DFT results

amorphous Ge17In12Te71 by r2SCAN+rVV10 (remark: a learned potential made the glass; this method failed its lab check; its conductivities tend to be low) => AF thermal conductivity at 300 K 0.132 W/mK, thermal diffusivity coefficient at 300 K 0.114 mm²/s
amorphous C48Si24H17N11 at 2.018 g/cm³ by r2SCAN+rVV10 (remark: a learned potential made the glass) => vibrational specific heat (harmonic, T = 500 K) 1.19 J/(g K), vibrational specific heat (harmonic, T = 600 K) 1.30 J/(g K)
amorphous 40.2Nb2O5·42.5TiO2·17.3La2O3 by r2SCAN+rVV10 (remark: a learned potential made the glass) => ion-clamped dielectric constant 4.70, static dielectric constant 26.6
amorphous C57H43 at 2.481 g/cm³ by r2SCAN+rVV10 (remark: a learned potential made the glass; the glass is under strong stress) => Cahill-Pohl minimum thermal conductivity at 300 K 2.1 W/mK, Cahill minimum lattice thermal conductivity κ_min at high temperature 5.9 W/mK, longitudinal acoustic velocity 14.0 km s⁻¹, S-wave velocity 8.16 km s⁻¹
amorphous Nb28.57O71.43, W on the Nb site, site-averaged by HSE06 hybrid DFT (remark: this method failed its lab check; a learned potential made the glass; the carrier often lies away from the defect) => trap level Et − Ev (2-/0) 3.97 eV, trap depth Ec − Et (2-/0) 0.34 eV, trap level Et − Ev (2-/+) 3.94 eV, trap depth Ec − Et (2-/+) 0.37 eV
amorphous 97.4SiO2·2.6Li2O by r2SCAN+rVV10 (remark: a learned potential made the glass) => ion-clamped dielectric constant 2.16, static dielectric constant 4.02
amorphous 53.9ZnO·33.7GeO2·12.4Ga2O3 by r2SCAN+rVV10 (remark: a learned potential made the glass) => vibrational specific heat (harmonic, T = 100 K) 0.224 J/(g K), vibrational specific heat (harmonic, T = 150 K) 0.322 J/(g K), vibrational specific heat (harmonic, T = 200 K) 0.396 J/(g K), vibrational specific heat (harmonic, T = 250 K) 0.453 J/(g K), vibrational specific heat (harmonic, T = 300 K) 0.496 J/(g K), vibrational specific heat (harmonic, T = 400 K) 0.552 J/(g K)
amorphous Ge40S60 by r2SCAN+rVV10 (remark: a learned potential made the glass; this method failed its lab check; its conductivities tend to be low) => AF thermal conductivity at 300 K 0.242 W/mK, thermal diffusivity coefficient at 300 K 0.167 mm²/s
amorphous 35.6La2O3·35.6BaO·12.6Al2O3·16.3TiO2 by r2SCAN meta-GGA (remark: a learned potential made the glass) => static dielectric constant 19.383
amorphous B55C45 (mass density 2.778 g cm⁻³) by r2SCAN meta-GGA (remark: a learned potential made the glass) => static dielectric constant 13.689
amorphous 58HfO2·30GeO2·12SiO2 by r2SCAN+rVV10 (remark: a learned potential made the glass) => Cahill-Pohl minimum thermal conductivity at 300 K 0.86 W/mK, Cahill minimum lattice thermal conductivity κ_min at high temperature 0.94 W/mK, longitudinal acoustic velocity 4.59 km s⁻¹, S-wave velocity 2.44 km s⁻¹
amorphous Si33.33O66.67, H interstitial, mean of the individual site values, EF at the valence band top, Δμ = 0 relative to the H2 molecule by HSE06 hybrid DFT (remark: this method failed its lab check; a learned potential made the glass; HSE06 spreads holes too much in silica) => formation energy in charge state +1 -2.94 eV, formation energy in charge state 0 2.17 eV, formation energy in charge state -1 6.29 eV
amorphous Ge13As31Se56 by r2SCAN+rVV10 (remark: a learned potential made the glass; this method failed its lab check; its conductivities tend to be low) => harmonic (Allen-Feldman) thermal conductivity at 100 K 0.136 W/mK, harmonic (Allen-Feldman) thermal conductivity at 150 K 0.144 W/mK, harmonic (Allen-Feldman) thermal conductivity at 200 K 0.148 W/mK, harmonic (Allen-Feldman) thermal conductivity at 250 K 0.150 W/mK, harmonic (Allen-Feldman) thermal conductivity at 400 K 0.153 W/mK, harmonic (Allen-Feldman) thermal conductivity at 500 K 0.153 W/mK
amorphous 69.3HfO2·30.7Sc2O3 by r2SCAN+rVV10 (remark: a learned potential made the glass) => average Born dynamical charge of hafnium 4.91 e, average Born dynamical charge of oxygen -2.48 e, average Born dynamical charge of scandium 3.78 e
amorphous Ge38As32S30 by r2SCAN+rVV10 (remark: a learned potential made the glass; this method failed its lab check; its conductivities tend to be low) => harmonic (Allen-Feldman) thermal conductivity at 100 K 0.202 W/mK, harmonic (Allen-Feldman) thermal conductivity at 150 K 0.221 W/mK, harmonic (Allen-Feldman) thermal conductivity at 200 K 0.229 W/mK, harmonic (Allen-Feldman) thermal conductivity at 250 K 0.234 W/mK, harmonic (Allen-Feldman) thermal conductivity at 400 K 0.239 W/mK, harmonic (Allen-Feldman) thermal conductivity at 500 K 0.240 W/mK
amorphous 75SiO2·15Y2O3·10Al2O3 by r2SCAN meta-GGA (remark: a learned potential made the glass) => ΔE_form -3.148 eV/atom
amorphous Si0.84Mg0.16O0.754N0.724 by r2SCAN+rVV10 (remark: a learned potential made the glass) => vibrational specific heat (harmonic, T = 500 K) 0.979 J/(g K), vibrational specific heat (harmonic, T = 600 K) 1.04 J/(g K)
amorphous Ti64Y36 oxide by r2SCAN+rVV10 (remark: a learned potential made the glass) => Cahill-Pohl minimum thermal conductivity at 300 K 1.2 W/mK, Cahill minimum lattice thermal conductivity κ_min at high temperature 1.4 W/mK, longitudinal acoustic velocity 6.44 km s⁻¹, S-wave velocity 3.33 km s⁻¹
amorphous Ge18Sb12Se70 by a learned potential => ρ 4.356 g/cm^3, atom density 31.616 atoms/nm³
amorphous Ge7Se73Te20 by r2SCAN with HSE06's shift (remark: a learned potential made the glass) => optical constant n at 1550 nm 3.216
amorphous Si0.85Y0.09Al0.06O1.023N0.601 by r2SCAN+rVV10 (remark: a learned potential made the glass) => ion-clamped dielectric constant 3.08, static dielectric constant 6.92
amorphous As39Si8Ge6Se47 by r2SCAN+D3 (remark: a learned potential made the glass) => ΔE_form -0.104 eV/atom
amorphous Si93Ba7 oxynitride with 77% N by r2SCAN+rVV10 (remark: a learned potential made the glass) => vibrational specific heat (harmonic, T = 500 K) 0.829 J/(g K), vibrational specific heat (harmonic, T = 600 K) 0.887 J/(g K)
amorphous Hf0.53Zr0.47O1.333N0.444 by r2SCAN+rVV10 (remark: a learned potential made the glass) => Cahill-Pohl minimum thermal conductivity at 300 K 0.94 W/mK, Cahill minimum lattice thermal conductivity κ_min at high temperature 1.1 W/mK, longitudinal acoustic velocity 5.07 km s⁻¹, S-wave velocity 2.63 km s⁻¹